First-principles data

Formula; Space group; Case; Theory; Remark; Result
the aqueous oxidation of the Si-Si bond of Si(SiH3)F2-SiH3 (a cluster model of silicon) by peracetic acid with HF; -; 3 further explicit waters, etchant at 1 mol/L, its parts already together, multistep oxidation; PBE0-D3(BJ)/SMD//B3LYP-D4; "this method missed its lab check; the change with temperature is unreliable"; base-10 logarithm of the per-bond Eyring rate in s⁻¹ at 80 °C and a pre-associated etchant concentration of 1 mol L⁻¹ 4.0
gaseous TaCl5(py)⁺; -; doublet, cation of: pentachloro(pyridine)tantalum; ωB97X-D3(BJ); -; "length of the shortest bond between central Ta and ligand Cl 2.244 Å; longest Ta(center)–Cl(ligand) distance 2.452 Å; distance between Ta and N 2.302 Å; smallest Cl–Ta–Cl valence angle 63 degrees; max. bond angle Cl-Ta-Cl 156 degrees; smallest Cl–Ta–N bond angle 81 degrees"
FSG (SiOF) with 7 at.% F (modeled as Si36F8O68); -; one HCl molecule, at one cell's bottleneck, in a ring of 11 Si and 11 O atoms, centred 1.74 Å from the nearest atom of the undisturbed glass, closest contact H to O 1.82 Å; r2SCAN on r2SCAN+rVV10 geometries; "not checked against measurements; the glass is a bond-switching model"; "overall permeation barrier along the optimal minimum-energy path (MEP) through the glass, referenced to the isolated gas species 1.28 eV; diffusion energy barrier ΔE_diff (top of the easiest pathway through the glass, with the lowest-energy site as zero) 1.44 eV"
wurtzite GaN; P63mc; Co on Ga's site, charge -1, 3 unpaired electrons, no free-carrier scattering, averaged over directions; HSE06 (partly with r2SCAN force constants) + T-matrix and Boltzmann transport; "the same calculation in r2SCAN missed its lab check on dopants that give free carriers; the defect's scattering is probably a little low; leaves out scattering by the defect's spin or reorientation"; "lattice contribution to the thermal conductivity at 300 K with 1 × 10¹⁷ defects per cm³ 239 W/mK; lattice thermal conductivity at 300 K for a defect concentration of 1 × 10¹⁸ cm⁻³ 238 W/mK; phonon contribution to the thermal conductivity at 300 K with 1 × 10¹⁹ defects per cm³ 233 W/mK; phononic thermal conductivity at 300 K with 1 × 10²⁰ defects per cubic centimeter 197 W/mK; κ_lat(300 K) at a defect concentration of 1×10²¹ cm⁻³ 105 W/mK"
clean (0001) surface of ruthenium; -; "reaction Ru(acac)2(CO)2 → Ru(acac)2(CO)* + CO* (Ru(acac)2(CO)2 = bis(acetylacetonato)dicarbonylruthenium) at a full inhibitor layer of aniline (bound by aniline → C6H6N* + ½ H2; 1.9 per nm²), less one molecule per cell,, 1.57 nm² cell, gas at 10 Pa"; transition-state theory on optB88-vdW//r2SCAN+rVV10; "not checked against measurements; with estimated vibrations"; "Arrhenius activation energy at 250 °C, relative to the adsorbed state 0.15 eV; log10 of the surface reaction rate constant relative to the adsorbed state, k in s⁻¹, T = 250 °C 11.6; log10(k_rev/s⁻¹) at 250 °C 6.6; log10 γ (γ = reaction probability per collision) at 250 °C 0.0"
wurtzite ZnO; No. 186; Au_Zn, charge 0, spin 1/2, about Cs symmetry, nucleus: O with 4 Zn at 1.98 to 2.00 Å, 3.02 Å from the atom with the most spin; DD-PBE0 on HSE06 geometries; -; "¹⁷O A_iso -20.9 MHz; ¹⁷O axial hyperfine parameter b with A∥ = a + 2b -5.31 MHz; electric quadrupole interaction constant eQV_zz/h of O-17 0.80 MHz; Voronoi spin population of the atom 0.035 electrons"
isolated system of one neutral indium atom and one neutral antimony atom; -; lowest electronic state found, spin-unrestricted; scalar-relativistic MP2; "less sure, as one determinant describes the pair poorly; unlike r2SCAN's"; excess of α over β electrons at an interatomic distance of 0.9 Å 2
dissociative electron ionisation of an isolated MoO2Cl molecule giving neutral MoOCl, O⁺ and 2 outgoing electrons; -; -; B2GP-PLYP-D3(BJ)//ωB97X-D3(BJ); not checked against measurements; 0 K thermochemical limit for the reaction 20.13 eV